First-principles data

low-density amorphous structure of InGaZnO4 at 4.75 grams per cubic centimetre, O atom (neighbours In at 2.04 Å (which has 5 O), In at 2.06 Å (4 O), In at 2.14 Å (4 O); 2.99 Å from the defect) at interstitial H (charge -1; as H on metal; nearest metals In at 1.7 Å, In at 3.0 Å, Ga at 3.2 Å, In at 3.3 Å and Zn at 3.6 Å) by LAK ΔSCF on r2SCAN geometries (remark: not checked against measurements; a learned potential made the glass; usually not the lowest form at this charge; without the cell's charged background, about 0.2 eV higher per unit of positive charge) -> XPS chemical shift ΔEb of the O 1s level relative to its mean in the defect-free film -0.61 eV